DFT results

[PBEsol+D3(BJ)] monoclinic In₃Al₂P₃Sb₂(010) surface (space group Cm), 4.2 Å thin film: VBM depth below vacuum = 5.2 eV